Computed values

Compound	Symmetry	Case	Method	Remark	Lowest stable charge state [e]
zinc-blende ZnS	F-43m	interstitial Pd	r2SCAN with HSE06 band edges	a lower state may be missing; a further charge may be stable	0.00
ordered Ge0.25Si0.75	P-4m2	beryllium-for-germanium substitution, atomically ordered alloy	DD-RSH-CAM	a charge may not be stable; a further charge may be stable; this method missed its lab check	-2
YAG (Y3Al5O12)	Ia-3d	cadmium-for-yttrium substitution	r2SCAN with HSE06 band edges	a further charge may be stable; this method missed its lab check	-1
ordered Ga0.5Al0.5Sb	P-4m2	iridium-for-gallium substitution, atomically ordered alloy	r2SCAN+rVV10 with HSE06 band edges	-	-1
ordered Sc0.125Al0.875N	Cm	silver in an interstitial position, atomically ordered alloy	DD-RSH-CAM	a lower state may be missing; a charge may not be stable; this method missed its lab check	-2
ordered Mg0.125Zn0.875Se	F-43m	rhenium-for-zinc substitution, ordered alloy, Wyckoff position 4b, coordinated by 4 Se at an average distance of 2.47 Å	DD-RSH-CAM	-	0.00
3R-MoS2	R3m	calcium-for-molybdenum substitution	HSE06	a further charge may be stable; a charge may not be stable	-3
cubic GaP	-	rhodium-for-gallium substitution	r2SCAN with HSE06 band edges	-	-2
Bi3SbTe6	R-3m	interstitial Cr, an ordered alloy	r2SCAN+rVV10 with HSE06 band edges	a lower state may be missing; a further charge may be stable; this method missed its lab check	0.00